Calculated properties

ordered Hf0.2Ti0.8C (#139) was studied in PET-MAD-S 1.6 (machine-learned potential), where its frequency of the lowest Γ-point optical mode (negative values denote imaginary frequencies) equals 118.0 cm^-1. Ir2La5Zn5 (#12) was studied in PET-OMat-S (machine-learned potential), where its frequency of the lowest Γ-point optical mode (negative values denote imaginary frequencies) equals 45.17 cm^-1. Cr2Mg2O7 (#12) was studied in PET-OMat-S (machine-learned potential), where its frequency of the lowest Γ-point optical mode (negative values denote imaginary frequencies) equals 119.8 cm^-1. Within DFT (PBEsol), Hf3Rh2Ta (#123) is found to have a frequency of the lowest Γ-point optical mode (negative values denote imaginary frequencies) of 66.08 cm^-1. SnTa5 (#65) was studied in PET-OMat-S (machine-learned potential), where its frequency of the lowest Γ-point optical mode (negative values denote imaginary frequencies) equals 65.14 cm^-1. AsNbOY (#129) was studied in SevenNet-0 (machine-learned potential), where its frequency of the lowest Γ-point optical mode (negative values denote imaginary frequencies) equals 46.09 cm^-1. SbSc2Te (#160) was studied in PET-OMat-S (machine-learned potential), where its frequency of the lowest Γ-point optical mode (negative values denote imaginary frequencies) equals 101.1 cm^-1. N6ScY2Zr3 (#12) was studied in DFT (PBEsol), where its frequency of the lowest Γ-point optical mode (negative values denote imaginary frequencies) equals 168.2 cm^-1. FrNa2AsS4 (I-42m) was studied in DFT (PBEsol), where its frequency of the lowest Γ-point optical mode (negative values denote imaginary frequencies) equals 40.80 cm^-1. Within EAM (force field), Mo2Ti (#139) is found to have a frequency of the lowest Γ-point optical mode (negative values denote imaginary frequencies) of 177.9 cm^-1. TiVCoAl (F-43m) was studied in MACE-MPA-0+D3(BJ) (machine-learned potential), where its frequency of the lowest Γ-point optical mode (negative values denote imaginary frequencies) equals 188.7 cm^-1. ordered Mg0.8Zn0.2Se (#119) was studied in DFT (PBEsol), where its frequency of the lowest Γ-point optical mode (negative values denote imaginary frequencies) equals 47.52 cm^-1, its average high-frequency dielectric constant equals 5.179, its orientationally averaged refractive index in the long-wavelength limit equals 2.276 and its ne − no equals -0.030. Within DFT (PBEsol), PdPt4Zn5 (#123) is found to have a frequency of the lowest Γ-point optical mode (negative values denote imaginary frequencies) of 44.36 cm^-1. BaMnN3 (#63) was studied in DFT (PBEsol), where its frequency of the lowest Γ-point optical mode (negative values denote imaginary frequencies) equals -65.24 cm^-1. Within MACE-MPA-0 (machine-learned potential), CuHf5Zn4 (#123) is found to have a frequency of the lowest Γ-point optical mode (negative values denote imaginary frequencies) of 49.40 cm^-1. Within DFT (PBEsol), ordered Mg0.25Cd0.5Zn0.25Se (#156) is found to have a frequency of the lowest Γ-point optical mode (negative values denote imaginary frequencies) of 29.13 cm^-1.